Crystal	Symmetry	Case	expt.	Theory	Result
zinc sulphide (ZnS)	P3m1	-	ZnS (phase not stated): hole mass 0.58 m_e	LDA	directional harmonic mean hole mass ⟨1/m_h*⟩⁻¹ 0.367 m_0
silver gallium oxide (AgGaO2)	P3m1	-	-	PBE	Fermi-surface average of v_F 1.279 10⁵ m/s
indium(III) fluoride (InF3)	R-3c	at 12 GPa	InF3 (R-3c) at ambient pressure: band gap 8.2 eV	PBE0@PBE	calculated band gap 7.4 eV
Mg2ZnO3	I4/mmm	+1.6% biaxial strain in the (001) plane	-	optB88-vdW	average volume per atom 10 A^3/atom